DFT results

## clean tungsten (110) surface, reaction HfCp(NMe2)3 → C11H22HfN3* + H* (by C-H scission; HfCp(NMe2)3 = (cyclopentadienyl)tris(dimethylamido)hafnium) at a full inhibitor layer of CF3COOH (bound by CF3COOH → C2OF3* + O* + ½ H2; 3.4 per nm²), 1.48 nm² periodic slab, gas held at 10 Pa
transition-state theory on r²SCAN+rVV10 results
remark: not checked against measurements; the adsorbed precursor is ionized, so this holds only at about one per cell; with estimated vibrations
log10 of the prefactor of the reaction from the adsorbed state in s⁻¹ (250 °C): 8.2
log10 of the rate constant of the reaction from the adsorbed state in s⁻¹ (250 °C): 11.0

## amorphous SiO2 with 4.1 OH per nm², reaction O-[C6H15Si]* + MoO2Cl2 → O-MoOCl2(O[C6H15Si])* at a full inhibitor layer of butyl(dimethylamino)dimethylsilane (bound by SiMe2(nBu)(NMe2) + H* → SiC6H15* + C2H7N; 2.1 per nm²), less one molecule per cell,, 1.45 nm² cell, gas at 10 Pa
transition-state theory on r²SCAN+rVV10 results
remark: not checked against measurements; an unconfirmed saddle; one patch of a glass that a learned potential made; the slab has a lower form; with estimated vibrations
log10 of the prefactor of the reaction from the adsorbed state in s⁻¹ (400 °C): 11.8
log10 of the rate constant of the reaction from the adsorbed state in s⁻¹ (400 °C): 1.0